First-principles data

Within PET-OMAD-S (machine-learned potential), rhombohedral SnSi6C7 (R3m, rhombohedral) is found to have an isotropic shear modulus μ (Hill approximation) of 151.8 GPa, a Young's modulus (Voigt–Reuss–Hill average) of 362.7 GPa, an elastic stiffness c11 of 419.4 GPa, an elastic stiffness c12 of 108.5 GPa, an elastic stiffness c13 of 59.03 GPa and an elastic stiffness c33 of 489.1 GPa. Within LDA, PdTeSe (P213) is found to have a formation enthalpy of -0.33 eV/atom.